Simulation summary

Within DFT (PBEsol), Fe3Co2Ni7 (space group Pmm2) is found to have a longest center-to-vertex distance in the Fe coordination polyhedron of 2.480 angstrom. Fe2PtPdNi4 (space group Amm2) (-1% uniaxial strain along [001]) was studied in DFT (PBEsol), where its longest center-to-vertex distance in the Fe coordination polyhedron equals 2.663 angstrom and its mean transverse strain ε_trans equals 0.380 %. FePtNi6 (space group Pmm2) (+1.5% biaxial strain in the (001) plane) was studied in DFT (PBEsol), where its longest center-to-vertex distance in the Fe coordination polyhedron equals 2.555 angstrom and its relative change in the (001) interplanar spacing equals -1.341 %. Within DFT (PBEsol), Mn2Fe2Co (space group Cm) (+2.4% biaxial strain in the (001) plane) (remark: doubtful) is found to have a longest center-to-vertex distance in the Fe coordination polyhedron of 2.490 angstrom and a relative change in the (001) interplanar spacing of -1.384 %. FeNiB2 (space group Amm2) (+2.4% biaxial strain in the (001) plane) was studied in DFT (PBE), where its longest center-to-vertex distance in the Fe coordination polyhedron equals 2.203 angstrom and its relative change in the (001) interplanar spacing equals -1.649 %. FePdAs2Se2 (space group P2_1) (at 2.5 GPa) was studied in DFT (PBEsol), where its longest center-to-vertex distance in the Fe coordination polyhedron equals 2.375 angstrom and its volumetric strain equals -1.761 %.